Compound; Space group; Case; Method; Remark; Result
(110) lead polonide surface; Fm3̄m; 9.3 Å thick; DFT-HSE06; -; ionization energy 4.9 eV
Ti-Pt compound Ti₃Pt₅; P4/mmm; (110) surface, 9.3 Å thick; DFT-r2SCAN; -; density of states within about 0.2 eV of the Fermi level 0.660 states/eV per atom
barium tantalum selenide (BaTaSe₃); P6₃/mmc; (101̄0) surface, 12.3 Å thick; MACE-MPA-0 (machine-learned potential); -; surface energy 0.2 J/m2
indium mercury telluride (In₆HgTe₄); P1̄; (110) surface, 12.1 Å thick; MS-PBEl; -; calculated band gap 0.0 eV
W₃MoGe₂Si₆; C2/m; neutral tungsten-on-germanium antisite defect, 36-site supercell; DFT-HSE06; -; density of states within about 0.4 eV of the Fermi level 0.198 states/eV per atom
corundum-type gallium sesquioxide; -; tungsten-on-gallium substitution, 1 out of 16; DFT-HSE06; doubtful: it includes the strain energy of another functional's geometry; substitution energy 2.9 eV
hafnium niobium carbide (Hf₅NbC₃); P31m; -; DFT-PBEsol; -; "density 12.10 g/cm³; mean distance to the nearest neighbour 2.227 Å; lattice constant a 5.573 Å; lattice constant c 5.213 Å; mean distance from Nb to its 3 nearest neighbours 2.201 Å; mean distance from Hf to its 3 nearest neighbours 2.255 Å"
CaLa2Si2; P4/mbm; Zn substituting for Si, 1 in 12; r²SCAN+SOC; -; substitution energy 1.5 eV
ZnSnPAs; I2₁2₁2₁; -; DFT-r2SCAN; -; "lattice constant a 5.746 Å; lattice constant b 5.771 Å; lattice constant c 11.54 Å"
gadolinium(III) fluoride; Pnma; -; HSEsol; -; largest spin moment on one atom 6.944 μB
kotulskite (PdTe); P63/mmc; Bi substituting for Pd, 12.5% Bi; LDA (VWN); -; density of states within about 0.4 eV of the Fermi level 0.556 states/eV per atom
Ti3VAl2N2; P3m1; (11-20) surface, 7.3 Å film; DFT-HSE06; -; calculated band gap 0.0 eV